According to DFT-PBEsol, Ag3Rb3As2 [R-3m, rhombohedral] has an atomic volume of 29 Å3/atom.